Computed values

monoclinic hafnia in P21/c, no. 14, Nb-F pair (Nb_Hf–F_i), charge +1, spin 1/2, about C1 symmetry, nucleus: Hf with 7 O at 2.04 to 2.24 Å, 4.23 Å from the atom with the most spin | HSE06 (remark: the isotropic part lacks core polarization) | ¹⁷⁷Hf principal hyperfine coupling constant (smallest in magnitude) 8.00 MHz | ¹⁷⁷Hf HFC principal value Aii (second largest in magnitude) 8.07 MHz | ¹⁷⁷Hf A-tensor eigenvalue of largest magnitude 15.2 MHz